First-principles data

Task: estimate the r2SCAN result for Co₃Ni₂AgAl₁₅ (space group Cm, #8) (remark: doubtful: it includes the strain energy of another functional's geometry).
Answer: mixing enthalpy with respect to R3m CoNiAl₅ and R3m CoAgAl₅ 14.13 meV/atom